{"formula": "P4mm PbTiO3(001) slab between two SrO-terminated SrRuO3(001) electrodes held at the same potential", "case": "17 cation planes thick, ending in TiO2, cubic perovskite SrRuO3 strained to fit the film, abrupt single-domain model, with Sn in place of all the outermost cations at its top interface, polarized away from the top interface", "xc": "spin-polarized r2SCAN+rVV10 on geometries relaxed without spin", "remark": "the same calculation in HSE06 missed its lab check; sensitive to spin; carriers spilled into the film in r2SCAN+rVV10, so barriers and fields reflect a pinned band edge, not the interface", "electron injection barrier at the electrode from which the polarization points away [eV]": 1.08, "Φ_n (P pointing toward the interface) [eV]": -0.22, "depth of the valence-band maximum below the electrode Fermi level (P away from the interface) [eV]": 0.87, "hole injection barrier at the electrode to which the polarization points [eV]": 2.17}
{"formula": "the reaction H2O* → OH* + H* on Rh(111) precovered with 9.9 CO per nm²", "case": "1.01 nm² cell", "xc": "harmonic transition-state theory on RPBE//rev-vdW-DF2", "lg(k_fwd/s⁻¹) at 200 °C": -1.6, "lg(k_fwd/s⁻¹) at 300 °C": 1.0, "lg(k_fwd/s⁻¹) at 400 °C": 2.8, "300 °C reverse rate constant per site at unit coverages, log10(k/s⁻¹)": 7.3, "decadic logarithm of the reactive sticking coefficient at 300 °C in the absence of blocking by the layer": -16.0}
{"formula": "a-HfO2-coated a-InGaZn4O7", "case": "O atom (bonded to 1 H at 0.97 Å, 2 Zn at 2.10 to 2.12 Å and 1 Hf at 2.25 Å; bonded to the added H; 1.3 Å into the amorphous InGaZn4O7 from the interface) at an O vacancy with added 2 H (charge +4; 1.2 Å into the amorphous InGaZn4O7 from the interface) in a stack", "xc": "HSE06 ΔSCF", "remark": "atoms' shifts narrowly missed their lab check; one small model of the interface; includes a wider rearrangement of the stack; the passivant doesn't stay bonded at the defect", "O 1s binding energy shift relative to the average inside the defect-free amorphous InGaZn4O7 [eV]": 2.89}
{"formula": "Si(OEt)4 adsorbed on bare MgO(100)", "case": "coverage 0.71 per nm², intact", "xc": "r2SCAN+rVV10", "E_def(surface) [eV]": 0.71, "adsorbate distortion energy [eV]": 3.89, "adsorbate-surface interaction energy relative to the deformed fragments [eV]": -6.77, "nonlocal vdW term of the adsorption energy [eV]": -0.81}
{"formula": "SiF2N(CH3)2 adsorbed on Ni/Si-terminated NiSi(010) (axes b < a < c)", "xc": "r2SCAN+rVV10//rev-vdW-DF2", "remark": "the same calculation in rev-vdW-DF2 missed its lab check", "E_form relative to CH4, NH3, SiH4, HF and H2 gases [eV]": -2.90}
{"formula": "the reaction CH3* → CH2* + H* on Al-terminated RuAl(100) precovered with 7.4 CH3 per nm²", "case": "1.07 nm² cell", "xc": "harmonic transition-state theory on rev-vdW-DF2", "remark": "this method missed its lab check on clean surfaces' barriers", "300 °C reverse rate constant per site at unit coverages, log10(k/s⁻¹)": 3.8}
{"formula": "pristine Ru(0001)", "case": "reaction RuO4 → RuO4* (between the inhibitors) at a full inhibitor layer of CF3COOH (bound by CF3COOH → C2O2F3* + ½ H2; 6.3 per nm²), surface cell area 1.57 nm², p = 10 Pa", "xc": "transition-state theory on optB88-vdW//r2SCAN+rVV10", "remark": "not checked against measurements; from a constrained structure, not a true saddle; the inhibitors move aside, over an unknown barrier; the top may be a constrained point on the way into the layer; with estimated vibrations", "common logarithm of the forward reaction rate coefficient (per second, from the adsorbed state) at 250 °C": -17.2}
{"formula": "isolated neutral H–Si atom pair", "case": "head-on impact, CM-frame energies, lowest electronic state obtained", "xc": "scalar-relativistic Hartree-Fock", "remark": "not checked against measurements", "minimum internuclear distance at a collision energy of 1000 eV [Å]": 0.1095}
{"formula": "amorphous indium gallium zinc oxide with an atomic ratio of In:Ga:Zn = 1:1:2", "case": "Zn atom (bonded to 5 O; 3.86 Å from the defect) at an O vacancy holding one H (charge -1; as H on metal; the missing O was bonded to 1 In, 1 Ga and 2 Zn; nearest metals Zn at 2.0 Å, Ga at 2.0 Å, In at 2.1 Å, Zn at 2.3 Å and Zn at 3.4 Å)", "xc": "r2SCAN meta-GGA", "remark": "such values missed their lab check; a learned potential made the glass; it may ionize in a larger cell; metals trap two of the electrons, and in HSE06 such forms are almost never as stable as charge +1; the sign means little, as η is near 1", "⁶⁷Zn quadrupole coupling constant (C_Q) [MHz]": 22.3, "electric field gradient asymmetry parameter": 0.95}
{"formula": "gas-phase reaction Fe(iPr-amd)3 + H2O → Fe(OH)(iPr-amd)2 + HiPr-amd", "case": "iPr-amd: N,N'-diisopropylacetamidinato", "xc": "transition-state theory on ωB97M(2)//PBE0-D3(BJ)", "remark": "not checked against measurements; a ground state's spin is unsure; the barrier from the reactants' complex may be much higher", "log10(k_obs/s⁻¹) under pseudo-first-order conditions, 100 Pa co-reactant, 200 °C": -3.2, "log10(k_obs/s⁻¹) under pseudo-first-order conditions, 100 Pa co-reactant, 300 °C": -2.4, "log10(k_obs/s⁻¹) under pseudo-first-order conditions, 100 Pa co-reactant, 400 °C": -1.9}
{"formula": "isolated neutral Y–Pt atom pair", "case": "zero of energy at infinitely separated atoms, lowest electronic state obtained", "xc": "scalar-relativistic PBE0", "remark": "not checked against measurements; lacks spin-orbit coupling, which matters here", "energy relative to the separated atoms at R = 1.1 Å [eV]": 145.2, "energy relative to the separated atoms at R = 1.2 Å [eV]": 89.12, "energy relative to the separated atoms at R = 1.3 Å [eV]": 54.18, "energy relative to the separated atoms at R = 1.4 Å [eV]": 32.01, "energy relative to the separated atoms at R = 1.5 Å [eV]": 17.88, "energy relative to the separated atoms at R = 1.6 Å [eV]": 8.909}
{"formula": "atomic nitrogen on Ir(111)", "case": "6 N adatoms per cell (10.3 nm⁻²), the most weakly bound one in its preferred site while the rest remain adsorbed", "xc": "rev-vdW-DF2", "remark": "metastable, as a structure with two adatoms bonded lies lower", "perpendicular height of nitrogen measured from the outermost atoms of the clean surface [Å]": 1.39, "r(N–nearest Ir) [Å]": 1.97, "distance between N and its nearest N neighbour in the adsorbed layer [Å]": 2.73, "N Bader charge [e]": -0.57}
{"formula": "H-covered Ge(001)-2×1", "case": "neutral P atom on Ge's site, 1.28 nm² cell", "xc": "r2SCAN+rVV10", "remark": "this method missed its lab check", "ΔE(9→6), negative when favorable [eV]": -0.02, "segregation energy from the ninth atomic layer to the top atomic layer, with that site's H gone to the gas as ½ H2 (negative if favourable) [eV]": -0.84}
{"formula": "methylated amorphous SiO2 as a model for SiOCH, with 2.8 Si–CH3 nm⁻² and 1.4 OH nm⁻²", "case": "(1,3-cyclohexadiene)(p-cymene)ruthenium adsorbed on a full inhibitor layer of (dimethylamino)trimethylsilane (bound by SiMe3(NMe2) + H* → SiC3H9* + C2H7N; 0.7 per nm²), 1.45 nm² periodic slab model", "xc": "transition-state theory on rev-vdW-DF2//r2SCAN+rVV10", "remark": "not checked against measurements; one patch of a glass that a learned potential made; the slab may have a lower form; with estimated vibrations", "Arrhenius activation energy E_a,des for desorption of the intact molecule, T = 250 °C [eV]": 0.62, "lg(k_des/s⁻¹), molecular desorption, T = 150 °C": 11.5, "lg(k_des/s⁻¹), molecular desorption, T = 250 °C": 13.0}
{"formula": "Si", "case": "substitutional Mg impurity (Mg_Si), charge +1, spin 3/2, about Td symmetry, nucleus: Si with 4 Si at 2.33 to 2.36 Å, 3.9 Å from the atom with the most spin, mean of 12 alike", "xc": "DD-PBE0 on HSE06 geometries", "Voronoi atomic spin population ρ [electrons]": 0.032}
{"formula": "adsorbed MoO2F2 on Mo(110) with preadsorbed H at 10.7 atoms/nm²", "case": "periodic surface cell of 1.12 square nanometres", "xc": "rev-vdW-DF2", "Bader charge on the adsorbate (net) [e]": -1.82, "work function change upon adsorption, ΔΦ [eV]": 0.68, "maximum harmonic vibrational wavenumber of the adsorbate [cm⁻¹]": 623}
{"formula": "argutite (GeO2)", "case": "O vacancy next to F at the O position (V_O–F_O), lowest-energy structure taken separately for each charge", "xc": "HSE06 hybrid DFT", "remark": "the pair may not be bound; its two charges lie on unlike sites or axes; not checked against measurements", "E(+3/+1) - E_VBM [eV]": 2.17, "pressure coefficient of the energy separation from the VBM up to the (+3/+1) level [meV/GPa]": -8, "pressure dependence of the (+3/+1) level depth below E_C, d(E_C − E_T)/dP [meV/GPa]": 60}
{"formula": "clean tungsten (110) surface", "case": "ordered monolayer of the thiol C8H18S (R-SH → RS* + ½ H2, R = octyl), molecular coverage 4.72 nm⁻², 1 per periodic cell", "xc": "r2SCAN+rVV10 on rev-vdW-DF2 geometries", "remark": "not checked against measurements", "energy change per molecule on reaction of the gas with the uncoated surface (negative if energy is released) [eV]": -3.13, "work function of the unfunctionalized surface [eV]": 5.02}
{"formula": "isolated neutral Co–Re atom pair", "case": "zero of energy at infinitely separated atoms, lowest electronic state obtained", "xc": "scalar-relativistic Hartree-Fock", "remark": "not checked against measurements", "energy relative to the separated atoms at R = 0.3 Å [eV]": 11014.6, "energy relative to the separated atoms at R = 0.35 Å [eV]": 7272.3, "energy relative to the separated atoms at R = 0.4 Å [eV]": 4902.4, "energy relative to the separated atoms at R = 0.45 Å [eV]": 3417.4, "energy relative to the separated atoms at R = 0.5 Å [eV]": 2449.6, "energy relative to the separated atoms at R = 0.6 Å [eV]": 1316.9}
{"formula": "α-Al2O3", "sg": "R-3c", "case": "interstitial Fe, charge -1, spin 1/2, about C1 symmetry, nucleus: Al with 4 O at 1.79 to 2.04 Å and 1 Fe at 2.16 Å, 2.16 Å from the atom with the most spin", "xc": "DD-PBE0 on HSE06 geometries", "remark": "this charge is never the stable one; the isotropic part lacks core polarization", "²⁷Al isotropic hyperfine coupling constant [MHz]": -388, "axial hyperfine coupling constant b of ²⁷Al with A∥ = a + 2b [MHz]": -10.9}
{"formula": "bare amorphous InGaZnO4 substrate", "case": "O atom (bonded to C, and to Zn of the surface) of intact adsorbed HCOOH, 0.86 nm⁻² coverage", "xc": "HSE06 ΔSCF on r2SCAN+rVV10 geometries", "remark": "its lab check passed, but had no case like this; one small patch, and a learned potential made the glass; at best metastable, as a reacted form is lower; less sure, as electrons probably drifted into a level that the hole pulls down", "O 1s binding energy (referenced to the vacuum level of the adsorbate-free surface, calibrated to one measured line) [eV]": 539.01, "oxygen 1s core-electron binding energy shift (ΔCEBE) from the same level in the substrate [eV]": 2.96}
{"formula": "Cp ligand loss from Al(N(CH3)2)(Cp)* to give Al(N(CH3)2)* and adsorbed Cp on Al/Co-terminated CoAl(110)", "xc": "optB88-vdW//rev-vdW-DF2", "remark": "the same calculation in rev-vdW-DF2 missed its lab check", "barrier height from the adsorbed reactant to the transition state [eV]": 0.35}
{"formula": "a-Ga-Zn-O (cation ratio Ga:Zn = 5:1)", "case": "O atom (bonded to 3 Ga at 1.81 to 1.95 Å), sample 2, generated by quenching, no defect introduced", "xc": "LAK on r2SCAN geometries", "remark": "such values missed their lab check; a learned potential made the glass", "¹⁷O quadrupolar coupling constant C_Q [MHz]": 3.81}
{"formula": "bare Cu(111)", "case": "reaction Si(nPr)(OMe)3 → Si(nPr)(OMe)2* + OMe* (Si(nPr)(OMe)3 = trimethoxy(propyl)silane), 1.48 nm² cell", "xc": "rev-vdW-DF2//r2SCAN+rVV10", "remark": "not checked against measurements", "adsorbed-product state energy with respect to the isolated reactants (with annealing of the surface) [eV]": -0.05}
{"formula": "[Ni(C2H8N2)(H2O)4]²⁺ complex in water", "case": "octahedral, triplet, ligand bound by 2 amine N; ligand, in any protonation state: ethylenediamine", "xc": "ωB97M-V/SMD//B3LYP-D4 with 12 explicit outer waters", "sum of IAO charges on the outer-shell water molecules [e]": 0.40}
{"formula": "the reaction SiHF3* → SiHF2* + F* on Si-terminated IrSi(011) (axes b < a < c)", "xc": "harmonic transition-state theory on RPBE//rev-vdW-DF2", "remark": "the path may rise further; only an estimate, as no saddle converged; further bonds break past the saddle", "300 °C reverse rate constant per site at unit coverages, log10(k/s⁻¹)": -0.5, "log10 of the reactive sticking coefficient at 300 °C": -7.5}
{"formula": "gas-phase reaction SiF3(Me-amd) → SiF2(Me-amd) + F", "case": "Me-amd: N,N'-dimethylacetamidinato", "xc": "PBE0-D3(BJ)", "Si-F bond length to the leaving ligand in the reactant [Å]": 1.618, "total Wiberg-Mayer bond index to the leaving ligand": 0.60, "relaxed force constant of the bond that breaks [N/m]": 447, "Σq_Bader over the atoms of the leaving ligand, reactant state [e]": -0.86, "electronic dissociation energy to frozen fragments [kJ mol⁻¹]": 684}
{"formula": "gas-phase reaction GaCl2(NH2) → GaCl(NH2) + Cl", "xc": "a collision-limit estimate on PBE0-D3(BJ)", "remark": "not checked against measurements", "upper-bound log10 k(p→∞) at 200 °C, with k in s⁻¹": -28.8, "upper-bound log10 k(p→∞) at 300 °C, with k in s⁻¹": -20.8, "upper-bound log10 k(p→∞) at 400 °C, with k in s⁻¹": -15.2}
{"formula": "the gas-phase dissociative electron attachment e⁻ + Ru(EtCp)(dmpd) → Ru(EtCp)⁻ + dmpd", "case": "dmpd: 2,4-dimethylpentadienyl", "xc": "B2GP-PLYP-D3(BJ)//ωB97X-D3(BJ)", "remark": "not checked against measurements; a ground state's spin is unsure; spin-contaminated", "0 K thermochemical limit for the reaction [eV]": 5.22}
{"formula": "polar Pca2₁ ZrO2 with cation-site fractions of 3.12% Sc and 3.12% Ta", "case": "zero external stress, single Zr30ScTaO64 SQS cell, lowest-lying free (unconstrained) switching path found, 32-f.u. cell", "xc": "r2SCAN+rVV10", "remark": "not checked against measurements", "polarisation switching barrier [meV per formula unit]": 39.2}
{"formula": "MoS2 (monolayer)", "case": "one impact of a neutral 5 eV H atom, incidence ⊥ surface, two top-layer S atoms 1.44 and 1.89 Å off the incident axis, slab T = 0 K, depth from the top host atom (+ below, − above)", "xc": "r2SCAN molecular dynamics", "remark": "one trajectory, not a mean", "nearest-neighbor distance of the projectile at t = 0.3 fs [Å]": 3.02, "nearest-neighbor distance of the projectile at t = 2.3 fs [Å]": 2.49, "nearest-neighbor distance of the projectile at t = 4.3 fs [Å]": 2.00, "nearest-neighbor distance of the projectile at t = 6.3 fs [Å]": 1.62, "nearest-neighbor distance of the projectile at t = 8.3 fs [Å]": 1.39, "nearest-neighbor distance of the projectile at t = 10.5 fs [Å]": 1.44}
{"formula": "a-In-Ga-O (cation ratio In:Ga = 1:5)", "case": "O atom (bonded to 3 Ga; 3.94 Å from the defect) at an O vacancy holding two H (charge 0; as two H on metals; the missing O was bonded to 1 In and 3 Ga; nearest metals Ga at 2.1 Å, Ga at 2.1 Å, In at 2.3 Å, Ga at 2.8 Å and In at 3.5 Å)", "xc": "HSE06 on r2SCAN geometries", "remark": "such values missed their lab check; a learned potential made the glass", "¹⁷O quadrupolar coupling constant C_Q [MHz]": 5.65}